Computed values

Zr5Ru (Cmmm), lattice parameters set to Nb5Ru values
functional: SG4
computed band gap E_g: 0.0 eV

L12 ZrRh3, +3.6% equibiaxial strain in (111), other strain components zero
functional: HSE
computed band gap E_g: 0.0 eV

3R-MoS2 (R3m), -1% strain applied along the [1-100] axis
functional: HSE06+D3
computed band gap E_g: 1.6 eV

ordered WSe1.5Te0.5 (P-6m2)
functional: TPSSh
computed band gap E_g: 1.1 eV

Al2B4N3P3 (C222)
functional: MN12-SX
computed band gap E_g: 1.1 eV

AgAuIn4 (P4/mmm)
functional: HSE
computed band gap E_g: 0.0 eV

CsC (P-62m)
functional: MGGAC
computed band gap E_g: 3.6 eV

Cu2CdSiSe2Te2 (C2)
functional: HISS
computed band gap E_g: 1.8 eV

SrAg2Se2 (P-3m1)
functional: GGA-PBEsol
computed band gap E_g: 0.4 eV

Cd2MgSeTe2 (P3m1)
functional: HSE
computed band gap E_g: 1.4 eV

Cd2Hg2STe3 (R3m)
functional: r²SCAN
computed band gap E_g: 0.0 eV

cubic RuSe2
functional: HSE12
computed band gap E_g: 1.6 eV
experiment: band gap = 0.9 eV